Simulation summary

Task: estimate the revTPSS result for Mo1 Ti3 [Fm-3m] (remark: doubtful: it includes the strain energy of another functional's geometry).
Answer: E_form 0.01 eV/atom

Task: estimate the r2SCAN result for F substituting for C (site 2 of 2) in Ta4AlC3 [P63/mmc] (4.17% F).
Answer: DOS within ~0.4 eV of EF 0.301 states/eV per atom